Calculated properties

| Compound | System | Functional | Remark | Result |
|---|---|---|---|---|
| hydrogen outdiffusion at the ruthenium (0001) surface | the most weakly bound atom of an adsorbed layer of 15.7 H atoms/nm² (9 per cell), with the others left on the surface, from its most stable site up to 2.15 Å deep to that on the surface | rev-vdW-DF2 | not checked against measurements | overall activation energy (no ZPE) 0.07 eV; ZPE-corrected barrier minus uncorrected barrier 0.02 eV; ν0(300 °C) 9e+12 s⁻¹ |
| silicon (100)-(2×1) surface passivated with one OH and one H per dimer, OH groups in a line on one side of the dimer row | reaction O-H* + SiH2(NEt2)2 → O-SiH2(NEt2)* + HNEt2 (first ligand exchange), 1.18 nm² cell | ωB97M-V//r2SCAN+rVV10 | r2SCAN+rVV10 missed its lab check on barriers | overall barrier height, largest energy difference between any state and a later, higher one, counting desorption 0.54 eV |
| N diffusion into the Rh(110) surface | 1.6 N atoms/nm², from its most stable site on the surface to that up to 2.15 Å deep | r2SCAN+rVV10 on rescaled rev-vdW-DF2 geometries | - | overall activation energy (no ZPE) 0.93 eV |
| silanol-terminated alpha-cristobalite SiO2 (101) surface, 4.9 OH nm⁻², all single silanols | etch step (*O)2SiF2 + HCl(g) + H2O(g) → (*O)SiClF2 + *OH + H2O(g) (HCl breaking the Si-O back bond, with H2O as the proton's relay; once the site has reacted with 1 HF), 1.63 nm² cell | RPBE//r2SCAN+rVV10 | r2SCAN+rVV10 missed its lab check on barriers; a better way to the gas may need less; a higher saddle may lie on the way; the saddle covers only a later part of the step; the saddle covers only part of the step | maximum energy climb along the path through desorption, from any state to a later one 1.24 eV |
| inward diffusion of H at the Mo(110) surface | the most weakly bound atom of an adsorbed layer of 14.3 H atoms/nm² (8 per cell), with the others left on the surface, from its most stable site on the surface to that up to 2.15 Å deep | RPBE on rescaled rev-vdW-DF2 geometries | not checked against measurements; the saddle leads to a state with another adatom moved | overall activation energy (no ZPE) 1.14 eV |
| C diffusion into the Ir(111) surface | 1.7 C atoms/nm², from its most stable site up to 2.15 Å deep to that 2.15 to 4.3 Å deep | r2SCAN+rVV10 on rescaled rev-vdW-DF2 geometries | - | overall activation energy (no ZPE) 3.08 eV |
| fluorinated monoclinic HfO2(-111), with 18.3 F per nm² | ligand transfer F* + BCl3 → Cl* + BFCl2, which hands Cl to a top Hf atom (originally bonded to 5 F and 3 O), 1.31 nm² cell | HSE06-D3(BJ)//r2SCAN+rVV10 | r2SCAN+rVV10 missed its lab check on barriers; a lower path may exist; a surface atom is also pulled from its site; the product has a lower form; the starting site has a lower form; the surface is metastable, as it has a lower form | maximum energy climb along the path through desorption, from any state to a later one 0.84 eV |
| W(110) with 8.0 F/nm² on the terrace | etch step *WOF + *F → WOF2(g) (the W is an adatom, and takes F from the terrace), 1.13 nm² cell | r2SCAN+rVV10 | not checked against measurements; a higher saddle may lie on the way; a structure isn't fully relaxed; its electronic state is in doubt; other bonds change too; the open-shell product is less sure; the saddle may be that of another motion | maximum energy climb along the path through desorption, from any state to a later one 4.83 eV |